1. BaCaAu₂In₂ intermetallic (P-3m1): r²SCAN plasma frequency 3.78 eV, rms Fermi velocity 4.29 ×10⁵ m/s, resistivity times mean free path 17.4 ×10⁻¹⁶ Ω m², lowest plasma frequency 2.02 eV, highest plasma frequency 4.41 eV, resistivity times mean free path along best axis 13.7 ×10⁻¹⁶ Ω m²
2. Sr₃Ag₂Zn₉ intermetallic (Immm): r²SCAN plasma frequency 4.22 eV, rms Fermi velocity 6.09 ×10⁵ m/s, resistivity times mean free path 18.4 ×10⁻¹⁶ Ω m², lowest plasma frequency 3.87 eV, highest plasma frequency 4.84 eV, resistivity times mean free path along best axis 14.0 ×10⁻¹⁶ Ω m²
3. ScAgAu₂Zn₂ intermetallic (P-3m1): r²SCAN plasma frequency 5.79 eV, rms Fermi velocity 7.48 ×10⁵ m/s, resistivity times mean free path 11.5 ×10⁻¹⁶ Ω m², lowest plasma frequency 5.19 eV, highest plasma frequency 6.06 eV, resistivity times mean free path along best axis 10.6 ×10⁻¹⁶ Ω m²
4. CaScAuSn intermetallic (F-43m): r²SCAN plasma frequency 4.10 eV, rms Fermi velocity 5.56 ×10⁵ m/s, resistivity times mean free path 18.2 ×10⁻¹⁶ Ω m²
5. Mg6Au5Zn (Immm): r²SCAN plasma frequency 7.85 eV, rms Fermi velocity 12.4 ×10⁵ m/s, resistivity times mean free path 10.2 ×10⁻¹⁶ Ω m², lowest plasma frequency 7.52 eV, highest plasma frequency 8.04 eV, resistivity times mean free path along best axis 9.55 ×10⁻¹⁶ Ω m²
6. B2 CdO: r²SCAN plasma frequency 1.11 eV, rms Fermi velocity 2.87 ×10⁵ m/s, resistivity times mean free path 218 ×10⁻¹⁶ Ω m²
7. Zr₄SnS₈ (zirconium tin sulfide) (R-3m): r²SCAN plasma frequency 2.58 eV, rms Fermi velocity 3.88 ×10⁵ m/s, resistivity times mean free path 29.8 ×10⁻¹⁶ Ω m², lowest plasma frequency 0.55 eV, highest plasma frequency 3.14 eV, resistivity times mean free path along best axis 20.2 ×10⁻¹⁶ Ω m²
8. Sc₂ZrZn₃ intermetallic (P-3m1): r²SCAN plasma frequency 2.79 eV, rms Fermi velocity 2.92 ×10⁵ m/s, resistivity times mean free path 20.7 ×10⁻¹⁶ Ω m², lowest plasma frequency 2.73 eV, highest plasma frequency 2.91 eV, resistivity times mean free path along best axis 19.4 ×10⁻¹⁶ Ω m²